Simulation summary

Σ73 (11 -3 4)[11-2] symmetric tilt grain boundary in bcc Ta
functional: DFT-r2SCAN
remark: a lower structure may exist; may depend on the cell's size
minimum Ta-Ta distance: 2.55 Å

TaZn2 Laves phase
functional: rev-vdW-DF2
minimum Ta-Ta distance: 2.956 Å
shortest Ta-Zn interatomic distance: 2.911 Å
minimum Zn-Zn distance: 2.415 Å

Ta at the Σ3 (110) twist grain boundary in bcc Mo, substituting for Mo, 4.75 solute atoms per nm²
functional: DFT-r2SCAN
remark: the solute's site lies off the boundary plane
shortest Ta–Ta interatomic distance: 2.73 Å
nearest-neighbor Ta-Mo distance (shortest): 2.76 Å
Bader partial charge on the Ta solute: 0.47 e
normal expansion relative to the clean grain boundary: 0.06 Å